Simulation summary

Within r²SCAN, RhPt₂Al₂ [Cmmm, #65] (remark: elastically unstable) is found to have an elastic stiffness C11 of 327 GPa, an elastic stiffness C12 of 162 GPa, an elastic stiffness C13 of 140 GPa, an elastic stiffness C22 of 336 GPa, an elastic stiffness C23 of 148 GPa and an elastic stiffness C33 of 277 GPa. ordered TiPtGe₀.₅Si₀.₅ [Pm, #6] was studied in r²SCAN, where its elastic stiffness C44 equals 79.2 GPa, its elastic stiffness C55 equals 63.8 GPa, its elastic stiffness C66 equals 63.9 GPa, its elastic stiffness C15 equals -0.1 GPa, its elastic stiffness C25 equals 21.5 GPa and its elastic stiffness C35 equals -21.4 GPa. Within r2SCAN+U, LaMnTeO6 [C2/c] is found to have an elastic stiffness C11 of 228 GPa, an elastic stiffness C12 of 109 GPa, an elastic stiffness C13 of 91.3 GPa, an elastic stiffness C22 of 257 GPa, an elastic stiffness C23 of 92.5 GPa and an elastic stiffness C33 of 174 GPa. ScMg₈ [I4/mmm, #139] was studied in r²SCAN, where its elastic stiffness C11 equals 81.4 GPa, its elastic stiffness C12 equals 11.7 GPa, its elastic stiffness C13 equals 31.4 GPa, its elastic stiffness C33 equals 63.7 GPa, its elastic stiffness C44 equals 38.4 GPa and its elastic stiffness C66 equals 3.9 GPa.